Calculated properties

r2SCAN+U run on NaMnIO₆ in #149 finished: minimum splitting between the top two valence bands near the VBM = 0.02 eV, hole effective mass in the lightest direction = 5.52 m_e, hole effective mass in the heaviest direction = 7.88 m_e, splitting between the top two valence bands at the VBM = 0.13 eV
r2SCAN+D4 run on Zr₂RhIrBi₂ in #115 finished: minimum splitting between the top two valence bands near the VBM = 0.00 eV, hole effective mass in the lightest direction = 0.56 m_e, hole effective mass in the heaviest direction = 0.56 m_e, splitting between the top two valence bands at the VBM = 0.00 eV
r2SCAN+U run on Ni₂CrSbO₆ in #146 finished: minimum splitting between the top two valence bands near the VBM = 0.09 eV, hole effective mass in the lightest direction = 4.93 m_e, hole effective mass in the heaviest direction = 8.08 m_e, splitting between the top two valence bands at the VBM = 0.34 eV
r2SCAN+D4 run on Si2IBr in P3m1 finished: minimum splitting between the top two valence bands near the VBM = 0.00 eV, hole effective mass in the lightest direction = 0.81 m_e, hole effective mass in the heaviest direction = 2.75 m_e, splitting between the top two valence bands at the VBM = 0.00 eV, hole effective mass averaged in the layer plane = 0.81 m_e, splitting between the spin-up and spin-down conduction band minima = 0.00 eV
r2SCAN+U+rVV10 run on CrBO3 in R-3c finished: minimum splitting between the top two valence bands near the VBM = 0.20 eV, hole effective mass in the lightest direction = 1.84 m_e, hole effective mass in the heaviest direction = 4.41 m_e, splitting between the top two valence bands at the VBM = 0.39 eV
r2SCAN+D4 run on ScTeI in F-43m finished: minimum splitting between the top two valence bands near the VBM = 0.00 eV, hole effective mass in the lightest direction = 1.04 m_e, hole effective mass in the heaviest direction = 1.04 m_e, splitting between the top two valence bands at the VBM = 0.00 eV, splitting between the spin-up and spin-down conduction band minima = 0.00 eV, energy separation between the VBM and the opposite-spin valence band edge = 0.00 eV
r2SCAN+D4 run on 2H-MoSeS in P63mc finished: minimum splitting between the top two valence bands near the VBM = 0.32 eV, hole effective mass in the lightest direction = 0.77 m_e, hole effective mass in the heaviest direction = 1.07 m_e, splitting between the top two valence bands at the VBM = 0.78 eV, hole effective mass averaged in the layer plane = 0.77 m_e
r2SCAN+D4 run on Ga2SeS in Pnma finished: minimum splitting between the top two valence bands near the VBM = 0.99 eV, hole effective mass in the lightest direction = 0.19 m_e, hole effective mass in the heaviest direction = 2.28 m_e, splitting between the top two valence bands at the VBM = 1.22 eV, mean conduction-band effective mass parallel to the layers = 0.39 m_e